DFT results

Q: What does r2SCAN give for a vacancy–Nb defect pair (V_O–Nb_Hf) in monoclinic HfO₂ (O sublattice position coordinated by 3 Hf atoms, mean separation 2.08 Å, total spin magnetization 0 μB (charge state +3), 1 μB (charge state +2)) (remark: the pair isn't bound at some charges; such energies were too low in their lab check)?
A: The vertical PL energy, conduction band electron captured by the defect at q = +3 is 1.25 eV and the vertical optical transition energy for electron ionization at q = +2 is 3.35 eV.

Q: What does r2SCAN give for a vacancy–P defect pair (V_O–P_Si) in α-quartz SiO₂ (total spin moment of 1 μB in the +2 charge state and 0 μB in the +1 charge state, with a metastable structure in the +1 charge state) (remark: such energies were too low in their lab check)?
A: The vertical PL energy, conduction band electron captured by the defect at q = +2 is 3.63 eV and the vertical absorption energy for exciting a valence band electron to the defect at charge +2 is 2.98 eV.

Task: estimate the HISS result for interstitial C in β-Si3N4 (P63/m) (net spin 1 μB at charge -3 and 0 μB at charge -4, in a metastable form at charge -3) (remark: one charge is never the lowest (negative U); the same atoms are lower as another defect; an unsure charge correction; such values missed their lab check).
Answer: vertical PL energy, conduction band electron captured by the defect at q = -3 0.30 eV, vertical optical transition energy for electron ionization at q = -4 3.48 eV, vertical transition energy for radiative hole capture, initial charge state -4 3.15 eV and vertical absorption energy for exciting a valence band electron to the defect at charge -3 6.32 eV

Task: estimate the DD-r2SCAN result for a vacancy of Ga in wurtzite GaN (P63mc) (net spin 1 μB at charge -2 and 0 μB at charge -3) (remark: such values missed their lab check).
Answer: vertical PL energy, conduction band electron captured by the defect at q = -2 0.51 eV, vertical optical transition energy for electron ionization at q = -3 1.79 eV, vertical transition energy for radiative hole capture, initial charge state -3 1.90 eV and vertical absorption energy for exciting a valence band electron to the defect at charge -2 3.18 eV

Q: What does r2SCAN give for a Rh interstitial defect in Si (M_tot = 2 μ_B at q = +1, M_tot = 1 μ_B at q = 0) (remark: such energies were too low in their lab check)?
A: The vertical PL energy, conduction band electron captured by the defect at q = +1 is 0.74 eV.